DFT results

* gas-phase reaction Si(CH3)3(OCH3) + SiH3OH → Si(CH3)3(OSiH3) + CH3OH, second reactant: a molecular model of a lone silanol, in its smallest model; surface modeled: silica: ωB97M-V//ωB97X-D3(BJ) (remark: not checked against measurements) reaction enthalpy at 298 K -17.7 kJ/mol, Gibbs energy of reaction at 100 °C and 1 bar -19.1 kJ/mol, Gibbs energy of reaction at 200 °C and 1 bar -19.0 kJ/mol, Gibbs energy of reaction at 300 °C and 1 bar -18.7 kJ/mol, Gibbs energy of reaction at 400 °C and 1 bar -18.3 kJ/mol
* gas-phase reaction PbCl → Pb + Cl: a collision-limit estimate on CCSD(T)//PBE0-D3(BJ) (remark: not checked against measurements; spin-orbit coupling is treated only roughly) log10 of an upper bound on the high-pressure rate constant in s⁻¹ (200 °C) -19.0, log10 of an upper bound on the high-pressure rate constant in s⁻¹ (300 °C) -13.2, log10 of an upper bound on the high-pressure rate constant in s⁻¹ (400 °C) -9.2
* reaction Ir(C2H4)2Cp(g) + 2 Al(CH3)3(g) → IrAl(s) + AlCp(g) + 7/2 C2H4(g) + 3 CH4(g): CCSD(T) with measured sublimation enthalpies and rev-vdW-DF2's formation energy of the solid reaction enthalpy at 298 K -1.20 eV
* low-density a-InGaZnO4 (ρ = 5.53 g/cm³), O atom (neighbours Ga at 1.92 Å (which has 3 O), Zn at 1.99 Å (4 O), Zn at 2.13 Å (4 O), In at 2.25 Å (4 O); 2.93 Å from the defect) at an O vacancy holding one H (charge 0; as H on metal; the missing O was bonded to 2 In and 1 Ga; nearest metals Ga at 1.7 Å, In at 2.6 Å, Ga at 2.9 Å, Zn at 3.2 Å and Ga at 3.5 Å): LAK on r²SCAN geometries (remark: not checked against measurements; a learned potential made the glass; it may ionize in a larger cell; this form is never the stable one in HSE06) isotropic ¹⁷O hyperfine coupling -110 MHz, principal ¹⁷O hyperfine value (smallest in size) -100 MHz, principal ¹⁷O hyperfine value (middle in size) -100 MHz, principal ¹⁷O hyperfine value (largest in size) -131 MHz
* B4 ZnO, point defect N_O, spin magnetic moments of 1 and 0 μB in charge states 0 and -1, respectively: r²SCAN (remark: this level is far from its measurements; such barriers missed their lab check, and real ones can be far lower) classical capture barrier from the configuration-coordinate curves (electron capture at charge 0) 0.00 eV, Marcus capture barrier (electron capture at charge 0) 0.01 eV, Marcus capture barrier (hole capture at charge -1) 0.02 eV
* Sb-doped SiGe (F-43m, 2.2×10²⁰ cm⁻³, 0.926% of Si sites substituted), periodically doped ordered alloy, neutral impurities, r2SCAN cell parameters from before doping, excluding SOC: TASK on r²SCAN geometries (remark: the same calculation in HSE06 missed its lab check) Fermi level above the valence band edge 1.194 eV, optical effective mass of the electrons 0.315 m_e, unscreened plasma energy 0.975 eV
* amorphous In-Ga-Zn oxide (In:Ga:Zn = 1:2:1), metal with a share of the trapped electrons at interstitial H (charge -1; with two electrons trapped on metals): r²SCAN ΔSCF (remark: not checked against measurements; a learned potential made the glass; without the cell's charged background, about 0.2 eV higher per unit of positive charge; some sites may ionize in a larger cell; most sites include a lasting rearrangement of the glass; most sites are probably less stable than at charge +1) core-level In 3d binding-energy shift (relative to its element's mean in the defect-free film, mean over the 5 sites where it's bonded to 3 O) -0.27 eV, core-level In 3d binding-energy shift (relative to its element's mean in the defect-free film, mean over the 7 sites where it's bonded to 4 O) -0.50 eV
* tetragonal LaNi2Sn2 (#129), r2SCAN lattice parameters and atomic positions: PBEsol ballistic conductance per area (across the (001) plane) 0.457 ×10¹⁵ S/m², ballistic conductance per area (across the (100) plane) 0.620 ×10¹⁵ S/m², ballistic conductance per area (across the (110) plane) 0.635 ×10¹⁵ S/m², ballistic conductance per area (across the (101) plane) 0.615 ×10¹⁵ S/m², ballistic conductance per area (across the (111) plane) 0.626 ×10¹⁵ S/m²
* gaseous [Mo(OiPr)4]2: PBE0-D3(BJ) (remark: a ground state's spin is unsure) dipole moment 0.15 D, HOMO energy -5.01 eV, computed HOMO-LUMO gap 3.86 eV, zero-point energy 2069.1 kJ/mol, standard entropy at 298 K 1130 J/(mol K), harmonic wavenumber of the strongest infrared band 3131 cm-1
* gas-phase dissociation BH(OMe) → BH + OCH3: r²SCAN-D4//ωB97X-D3(BJ) (remark: not checked against measurements) bond dissociation energy at 0 K 5.38 eV
* PH3 on trimethylsilylated α-cristobalite SiO2(101) (2.4 OSiMe3 and 2.4 OH per nm²), non-dissociative adsorption, θ = 0.61 nm⁻²: RPBE-D3//r²SCAN+rVV10 (remark: not checked against measurements; one of several forms of this termination) adsorption energy (negative if bound) -0.28 eV
* acid ionization [In(C2H6O7P2)(OH)(H2O)3](aq) ⇌ H⁺(aq) + [In(C2H5O7P2)(OH)(H2O)3]⁻(aq), ligand, in any protonation state: 1-hydroxyethane-1,1-diphosphonate: PBE0-D3(BJ)/SMD//B3LYP-D4 with 12 explicit outer waters (remark: the same calculation in ωB97M-V/SMD missed its lab check; the method's mean absolute error on like measurements is 2.2 log units) pKa at 25 °C 1.8
* the aqueous cleavage of the Si-O bond of Si(NH2)3-OSiH3 (a cluster model of silicon oxynitride) by HF, 3 further explicit waters, etchant at 1 mol/L, associative path: PBE0-D3(BJ)/SMD//B3LYP-D4 (remark: this method missed its lab check) Gibbs energy of the reactant complex relative to the separated reactants (25 °C) 0.3 kJ/mol, Gibbs energy of the first transition state relative to the separated reactants (Si-O forms and H transfer, 25 °C) 29.9 kJ/mol, Gibbs energy of the first intermediate relative to the separated reactants (adduct, 25 °C) -10.0 kJ/mol, Gibbs energy of the second transition state relative to the separated reactants (2 H transfers, 25 °C) -13.1 kJ/mol, Gibbs energy of the second intermediate relative to the separated reactants (adduct, 25 °C) -60.1 kJ/mol, Gibbs energy of the third transition state relative to the separated reactants (Si-F forms, 25 °C) -9.5 kJ/mol
* the reaction CH2C(CH)O* + O* → CH2C(C)O* + OH* on Ru(10-11): optB88-vdW//rev-vdW-DF2 (remark: not checked against measurements) reaction energy (each species adsorbed separately) 0.21 eV
* solid Zn(tmeda)(C4H7)2 (C4H7 has SMILES [CH-]=C(C)C), molecular crystal, space group P21/c, 4 formula units per primitive cell: r²SCAN+rVV10//rev-vdW-DF2 (remark: the same calculation in rev-vdW-DF2 missed its lab check on differences between like compounds) static sublimation energy (no vibrations) 129.2 kJ/mol, sublimation enthalpy at 298 K (estimated as the static energy minus 2RT) 124.2 kJ/mol
* dissociation of adsorbed SiH2Cl2 into SiHCl2* and H* on Si-terminated Mo5Si3(110): r²SCAN+rVV10//rev-vdW-DF2 (remark: not checked against measurements) reaction energy (each species adsorbed separately) -0.76 eV
* the reaction Co(CH2CCH2)(CO)2* → Co(CO)2* + CH2CCH2* on Co(0001): rev-vdW-DF2 (remark: this method puts whole depositions too far uphill; the program warned about an electronic state) reaction energy (each species adsorbed separately) 0.21 eV
* In vacancy with added H near the amorphous HfO2/amorphous In2O3 interface, z = 3.0 Å into amorphous In2O3, with z = 0 at interface 1: r²SCAN (remark: one site in one model; a metastable level in HSE06; the glass itself may hold the carrier; includes a wider rearrangement of the stack; its depth differs with its charge; the same calculation in HSE06 missed its lab check) transition level above valence band of amorphous In2O3 (+2/+1) 0.74 eV
* gas-phase dissociative electron attachment e⁻ + SnH3(OiPr) → SnH3⁻ + OiPr: B2GP-PLYP-D3(BJ)//ωB97X-D3(BJ) (remark: not checked against measurements) thermochemical threshold energy at 0 K 1.58 eV
* amorphous In-Ga-Zn-O (In:Ga:Zn = 2:1:2), O atom (bonded to 1 In and 2 Ga; 3.26 Å from the defect) at an O vacancy holding two H (charge +2; as one H on metal and a hydroxyl; the missing O was bonded to 2 In, 1 Ga and 1 Zn; nearest metals Zn at 1.9 Å, In at 2.2 Å, Ga at 2.4 Å, In at 2.6 Å and Zn at 3.2 Å): r²SCAN (remark: such values missed their lab check; a learned potential made the glass) quadrupole coupling C_Q of ¹⁷O -2.88 MHz, field-gradient asymmetry η 0.79
* Hf0.5Zr0.5O2 in the polar orthorhombic Pca2_1 structure with Al replacing 6.25% and Sc replacing 6.25% of the cations, charge-balanced by vacancies on 3.12% of the O sites, σ = 0, Hf14Zr14Al2Sc2O62 SQS (one configuration), monodomain, direction 1 = longest axis, direction 3 = +P defined from the fluorite structure: r²SCAN (remark: not checked against measurements; a more distorted form of the stress-free polar phase is lower) piezoelectric constant d33,f of a clamped film (along c) -5.51 pm/V
* surface reaction Ti(NH2)F2(ads) + H(ads) → Ti(NH2)F(ads) + HF(ads) on N/Ti-terminated TiN(100): optB88-vdW//rev-vdW-DF2 (remark: the same calculation in rev-vdW-DF2 missed its lab check; freeing the products takes more than this barrier; a reactant or product has no intact minimum) activation barrier from the separately adsorbed reactants 1.72 eV
* hydrogen-terminated 4H-SiC(0001) surface, reaction NH2(g) + H* → NH3(g) (abstraction by a radical) at a surface Si atom, calculated in a cell of 0.98 square nanometers: transition-state theory on r²SCAN+rVV10 (remark: this method missed its lab check on barriers) log10 of the rate of crossing the barrier in s⁻¹ (from the gas at 1 Torr, per free site, 1100 °C) 4.3, log10 of the rate of crossing the barrier in s⁻¹ (from the gas at 1 Torr, per free site, 1350 °C) 4.4, log10 of the rate of crossing the barrier in s⁻¹ (from the gas at 1 Torr, per free site, 1600 °C) 4.5
* RuCl(CO)(ads) → RuCl(ads) + CO(ads) on RuAl(100) (Al termination, C precoverage 5.6 nm⁻²), 1.07 nm² of surface per periodic cell: optB88-vdW//rev-vdW-DF2 (remark: the same calculation in rev-vdW-DF2 missed its lab check on clean surfaces' barriers; the surface itself rearranges; the layer rearranges into a higher form than its reference, and a lower one may exist; the barrier may be too high, as the path starts above the reactants' lowest state; the barrier may be too low, as DFT didn't follow the whole path) activation barrier from the adsorbed reactant 1.50 eV, reverse activation barrier from the separately adsorbed products 1.22 eV
* clean InP(110) slab, reaction H2O(g) → OH* + H* (dissociative adsorption; OH goes to the In atom and H to the P atom) at two top atoms that surface each other across a trough (bare In and bare P), calculated in a cell of 1.47 square nanometers: r²SCAN+rVV10 length of the new O-In bond in the product 2.06 Å, length of the new H-P bond in the product 1.42 Å
* monoclinic HfO2 (P21/c), Ni on Hf's site, net spin 2 μB at charge 0 and 1 μB at charge -1: HSE06 (remark: the spin is unsure; the host also self-traps holes; such energies were too low in their lab check) vertical photoionization energy (hole release from charge 0) 2.32 eV
* Cl atom elimination from MoF5Cl upon gas-phase electron capture to leave the MoF5⁻ anion: PBE0-D3(BJ)//ωB97X-D3(BJ) (remark: not checked against measurements) thermochemical threshold energy at 0 K -1.14 eV
* reaction Ti(N(CH3)2)2(C2H5)Cl* → Ti(N(CH3)2)2Cl* + C2H5* on Al-terminated γ-TiAl(110): optB88-vdW//rev-vdW-DF2 (remark: the same calculation in rev-vdW-DF2 missed its lab check) activation barrier from the adsorbed reactant 0.62 eV
* C dangling bond on a top-layer C_Si antisite back-bonded to three C atoms near the polar-face SiO2/4H-SiC interface (model 4), 0.9 Å into the 4H-SiC from interface 1, the Si face, (0001), of 4H-SiC against SiO2, total charge 0, reaction: C• + H2S → C-SH + H: HISS (remark: one path at one site in one model; the released atom ends up bonded, not free; not checked against measurements) forward barrier 1.05 eV, reverse barrier 2.53 eV, reaction energy (final less initial state) -1.48 eV
* reaction MoO2F2(g) + CH3OH(g) → Mo(s) + CO2(g) + H2O(g) + 2 HF(g): ωB97M-V with measured sublimation enthalpies (remark: this method missed its lab check) reaction enthalpy at 298 K -0.55 eV
* added nitrogen atom in amorphous Ti42Si8N50, in one cell, at the most stable site, with nearby atoms Si 1.84, Ti 2.00, Ti 2.03, Ti 2.12, Ti 2.20 Å away: r²SCAN (remark: a learned potential made the glass) vibrational frequency of N in the fixed host (lowest of three modes) 457 cm⁻¹, vibrational frequency of N in the fixed host (middle of three modes) 507 cm⁻¹, vibrational frequency of N in the fixed host (highest of three modes) 661 cm⁻¹
* otherwise chlorine-covered silicon (001)-(2×1) surface, reaction GaCl3(g) → GaCl2* + Cl* (dissociative adsorption) at the two atoms of one dimer (bare Si and bare Si), cell cross-section 2.36 nm² parallel to the surface: r²SCAN+rVV10 zero-point correction to the adsorption energy before reaction 0.03 eV, zero-point correction to the reaction energy (from the separated reactants to the product) 0.04 eV